DFT results

Bi2GeS4 (space group R-3m) by the single-layer tool (HSE06, on r2SCAN+rVV10's structure) -> free-standing single-layer band gap calculated with the HSE06 hybrid functional 1.44 eV
TaMoTe3I (space group Pmna) by the single-layer tool (HSE06, on r2SCAN+rVV10's structure) -> free-standing single-layer band gap calculated with the HSE06 hybrid functional 1.42 eV
BaMg3GeBiI (space group P-3m1) by the single-layer tool (HSE06, on r2SCAN+rVV10's structure) -> free-standing single-layer band gap calculated with the HSE06 hybrid functional 0.83 eV
Ga2Se5 (space group C2/m) by HSE06 -> free-standing single-layer band gap calculated with the HSE06 hybrid functional 2.26 eV